* copper (Cu) [Fm-3m, #225], substitutional Si-S pair (both on Cu sites), 108-site supercell, 3.09 Å apart, on lattice sites 2.53 Å apart, sharing no host neighbours: RPBE on rescaled r2SCAN geometries (remark: the same calculation in r2SCAN missed its lab check on indium's pairs in Cu and Ag) binding energy of the complex (positive if association is favoured) -0.024 eV